Computed values

| Crystal | Space group | Case | Theory | Remark | Result |
|---|---|---|---|---|---|
| Sr2PbZrO6 | No. 225 | - | DFT (PBEsol) | doubtful | hole eff. mass (directional harmonic avg.) 1.252 mₑ |
| Ba2ZrSnO6 | No. 123 | (001) plane strained biaxially by +2.4%, remaining dimensions unchanged | DFT (PBE) | doubtful | hole eff. mass (directional harmonic avg.) 1.359 mₑ; elastic strain energy 17.00 meV atom⁻¹ |